Simulation summary

Calculations on HAlSeO₅ (C2/c, #15) with HSE06 yield a calculated energy gap of 5.37 eV.
With PBEsol, we obtain for a neutral Ca vacancy in Ca2Nb3O8 (C2/m) (26-atom cell, from the pure elements) (remark: doubtful: a missing or small moment may come from starting with too little spin, or none) a formation energy E_f of 3.64 eV.